compound  symmetry  theory  atomic volume [Å3/atom]
monoclinic ScOs2O6  No. 12  r2SCAN  11.2